Lu/Ta co-substituted HfO2 (monoclinic, P21/c) with cation fractions of 6.25% and 6.25%, respectively, zero pressure, one Hf28Lu2Ta2O64 SQS by DFT-HSE06 (remark: not checked against measurements) → shortest edge of the pseudocubic cell 5.131 Å, middle edge of the pseudocubic cell 5.177 Å, longest edge of the pseudocubic cell 5.306 Å